Calculated properties

Compound, Space group, Theory, Result
Y3Ni2PtIn3, P-62m, r2SCAN, volume-normalized absorption cross section of a small nanosphere in water (400–700 nm) 16 μm²/μm³; volume-normalized absorption cross section of a small nanosphere in water (700–1350 nm) 6.9 μm²/μm³
Hf4AlC2P, P-6m2, r2SCAN, mean Hf Bader volume 13.2 Å³; mean Al Bader volume 24.8 Å³; mean C Bader volume 14.4 Å³; mean P Bader volume 20.6 Å³
Ca16Fe5Ti11O47, P1, r2SCAN+U, formation energy per atom -3.08 eV atom⁻¹
K2MnCr2Se6, C2/m, r2SCAN+rVV10, 4p orbital population per Se atom (occupied states) 4.7; VBM-referenced center of mass of the occupied Se 4p partial DOS -2.77 eV